Simulation summary

Within PW91, Y2Re4SiGeC2 [Amm2] (remark: doubtful: the cell and its end members may not have kept one structure) is found to have an YRe2SiC–YRe2GeC mixing energy (Cmcm endmembers as reference) of -1.238 meV per atom.